According to DFT-r2SCAN, W on Zn's site in zinc-blende ZnS (F-43m) has a distance from the W atom to its nearest neighbour, S (charge +2) of 2.31 Å, a displacement of the W atom from the lattice site (charge +2) of 0.04 Å, a distance from the W atom to its nearest neighbour, S (charge 0) of 2.34 Å and a displacement of the W atom from the lattice site (charge 0) of 0.01 Å.